Computed values

Within r²SCAN+U, double perovskite WFeCa$_{2}$O$_{6}$ is found to have a crystallographic density D$_{x}$ of 5.85 g cm⁻³ and a formation energy ΔE$_{cp}$ relative to the most competing phases of -13 meV atom⁻¹.

Within r2SCAN, tetragonal Ni$_{4}$La$_{2}$Ge$_{3}$P (P4mm) is found to have a net magnetic moment μ of 0.0 Bohr magnetons per atom.

rhombohedral PtSrO$_{3}$ (R$\bar{3}$) was studied in HSE06, where its calculated direct band gap equals 3.07 eV.

monoclinic Cr$_{2}$Li$_{5}$H$_{13}$ (C2/m) was studied in r2SCAN, where its calculated band gap E$_{g}$ equals 0.5 eV.

Within r2SCAN, orthorhombic IrMgGe (Pnma) is found to have a shear modulus G of 49 GPa and an E-modulus of 132 GPa.

Within r2SCAN, monoclinic ZnS$_{2}$O$_{7}$ (P2$_{1}$) is found to have an ε$_{∞}$ (r2SCAN) of 2.49.

orthorhombic BeB$_{2}$C$_{2}$ (Pnma) was studied in a learned potential, on a structure that the potential relaxed and DFT didn't, where its V$_{MLIP}$ (MLIP-relaxed geometry, not DFT-relaxed) equals 8.67 Å3/atom, its MLIP formation energy (MLIP-relaxed structure, no DFT relaxation) equals -0.042 eV atom⁻¹ and its MLIP energy above competing phases (MLIP-relaxed structure, no DFT relaxation) equals 134 meV atom⁻¹.

Within r2SCAN, rhombohedral Co$_{17}$Zr$_{2}$ (R$\bar{3}$m) is found to have a mean atomic volume of 12 Å3/atom.

tetragonal V$_{4}$PdS$_{8}$ (I$\bar{4}$m2) was studied in r2SCAN, where its calculated band gap E$_{g}$ equals 0.0 eV.

Within r²SCAN+rVV10, Hf2Br6Cl (C2) is found to have a mean atomic volume of 31 Å3/atom.

Within r²SCAN+U, CoTaF6 (Fm-3m) is found to have a mean atomic volume of 17 Å3/atom.

Within r²SCAN+rVV10, rhombohedral Li$_{2}$MnO$_{6}$H$_{6}$ (R3) is found to have a mean atomic volume of 7 Å3/atom.

orthorhombic MnBr$_{2}$ (Pna2$_{1}$) was studied in r²SCAN+U+rVV10, where its formation energy from the elements equals -1.2 eV atom⁻¹. In the lab, MnBr2 (P-3m1) shows a formation enthalpy of -92 kcal/mol (298 K, from Mn(s) and liquid Br2, evaluated from literature data).

rhombohedral TiFeBa$_{2}$O$_{6}$ (R3m) was studied in r2SCAN, where its maximum magnetic moment on an individual atom equals 3.77 μ_B, its spontaneous magnetization equals 0.00 T and its energy advantage of parallel spin alignment over the best alternative arrangement equals -46 meV per magnetic atom.

Within PBE0, monoclinic WBa$_{3}$O$_{6}$ (C2/m) is found to have a net magnetic moment μ of 0.0 Bohr magnetons per atom.

Within r2SCAN, La2MnGe6 (Amm2) is found to have a formation energy from the elements of -0.4 eV atom⁻¹.